formula	symmetry	case	theory	result
cubic VPt3	Pm-3m	Ta replacing Pt (Ta_Pt), site fraction 1/24	PBEsol	density of states within about 0.4 eV of the Fermi energy 1.059 states/eV per atom; spin polarization P close to the Fermi level 53.48 %; net spin magnetization integrated over the cell 10.41 Bohr magnetons; largest on-site spin moment 1.484 Bohr magnetons
A15 Nb3Al	-	Li replacing Al (LiAl), 25% Li doping	HSE12s	density of states within about 0.4 eV of the Fermi energy 1.013 states/eV per atom
tetragonal AgBi2SbTe4	I4/mmm	-	r2SCAN+D3(BJ)-ATM	density of states within about 0.4 eV of the Fermi energy 0.450 states/eV per atom
hexagonal Ti2In	P63/mmc	-	PBEsol	density of states within about 0.4 eV of the Fermi energy 1.261 states/eV per atom
orthorhombic V15Co	Cmmm	-	r2SCAN+rVV10	density of states within about 0.4 eV of the Fermi energy 1.370 states/eV per atom
tetragonal Ta3V4Sn	P4/mmm	neutral antisite Sn on the vanadium sublattice (Sn_V), 32-site supercell	HSE06	density of states within about 0.4 eV of the Fermi energy 0.737 states/eV per atom
rhombohedral Y8CSe3S4	R-3m	-	rSCAN	density of states within about 0.4 eV of the Fermi energy 0.338 states/eV per atom
Ba3Ag2	R-3	-	vdW-DF2	density of states within about 0.4 eV of the Fermi energy 1.015 states/eV per atom
tetragonal Ru2CoNi2Al5	P4/mmm	neutral antisite Al on the Ni sublattice (AlNi), 40-site supercell	PBEsol	density of states within about 0.4 eV of the Fermi energy 0.485 states/eV per atom; spin polarization P close to the Fermi level 1.40 %; largest on-site spin moment 0.494 Bohr magnetons
cubic Ba2CaFeO6	Fm-3m	neutral vacant Ba site (VBa), 30-site supercell	PBEsol	density of states within about 0.4 eV of the Fermi energy 0.546 states/eV per atom; spin polarization P close to the Fermi level -57.25 %; net spin magnetization integrated over the cell 14 Bohr magnetons; largest on-site spin moment 2.189 Bohr magnetons
rhombohedral In5Al2N3As4	R3m	Zn replacing In (ZnIn) (site 5 of 5), site fraction 1/15	HSE06	density of states within about 0.4 eV of the Fermi energy 0.073 states/eV per atom
monoclinic Sr3Ga2Al2	C2/m	Cd replacing Al (CdAl), site fraction 1/8	r2SCAN	density of states within about 0.4 eV of the Fermi energy 0.609 states/eV per atom
tetragonal Sr2Pd4GeBi3	P-4m2	neutral antisite Pd on the Bi sublattice (PdBi) (5-fold site), 30-site supercell	r2SCAN	density of states within about 0.4 eV of the Fermi energy 0.515 states/eV per atom
cubic PtIn	Pm-3m	-	HSE06	density of states within about 0.4 eV of the Fermi energy 0.283 states/eV per atom
orthorhombic Pd14ZnAs	Amm2	-	r2SCAN+rVV10	density of states within about 0.4 eV of the Fermi energy 1.027 states/eV per atom
tetragonal Ba2MgAl7	P-4m2	neutral vacant Al site (VAl) (site 1 of 5), 30-site supercell	r2SCAN-L	density of states within about 0.4 eV of the Fermi energy 0.400 states/eV per atom
rhombohedral La4Ga2Al	R-3m	Cu replacing Ga (CuGa), site fraction 1/8	PBEsol	density of states within about 0.4 eV of the Fermi energy 0.923 states/eV per atom
hexagonal ZrTiPd6	P63/mmc	-	r2SCAN+SOC	density of states within about 0.4 eV of the Fermi energy 0.328 states/eV per atom; TiPd3–ZrPd3 mixing energy (P63/mmc endmembers as reference) 10.27 meV atom⁻¹
C15 NbCo2	Fd-3m	Zr replacing Co (ZrCo), 25% Zr doping	r2SCAN+SOC	density of states within about 0.4 eV of the Fermi energy 1.161 states/eV per atom
rhombohedral CrSnO2	R-3m	-	HSE06	density of states within about 0.4 eV of the Fermi energy 0.103 states/eV per atom; spin polarization P close to the Fermi level -2.34 %; largest on-site spin moment 2.667 Bohr magnetons
cubic MgPdNiIn	F-43m	-	SCAN	density of states within about 0.4 eV of the Fermi energy 0.501 states/eV per atom
Ca3Cu2Mn2Sb4	P-3m1	neutral Sb-on-Ca antisite (9-fold site), 33-atom cell	HSE06	density of states within about 0.4 eV of the Fermi energy 0.149 states/eV per atom; spin polarization P close to the Fermi level 15.36 %; net spin magnetization integrated over the cell 0.960 Bohr magnetons; largest on-site spin moment 4.399 Bohr magnetons
tetragonal SrPdZnGa2	I-4m2	neutral antisite Zn on the Pd sublattice (ZnPd), 25-site supercell	HISS	density of states within about 0.4 eV of the Fermi energy 0.361 states/eV per atom
trigonal Nb3MoAl2C2	P3m1	-	HSE06	density of states within about 0.4 eV of the Fermi energy 0.297 states/eV per atom